Calculations on interstitial Pd (Pd_i) in hafnon (hafnium silicate) with HSE06 yield a nearest-neighbor Pd-O distance (charge state +4) of 1.95 angstrom, a nearest-neighbor Pd-O distance (charge state +3) of 1.93 angstrom, a nearest-neighbor Pd-O distance (charge state +2) of 1.94 angstrom, a nearest-neighbor Pd-O distance (charge state +1) of 2.03 angstrom, a nearest-neighbor Pd-O distance (charge state 0) of 2.06 angstrom and a nearest-neighbor Pd-Si distance (charge state -2) of 2.20 angstrom.